Compound  Space group  Functional  Energy of mixing from ZnGa2SiAs4 and ZnGa2SiP4 in the I-42m structure [meV/atom]
ZnGa$_{2}$SiAs$_{2}$P$_{2}$  Fmm2  r²SCAN+D4  7.999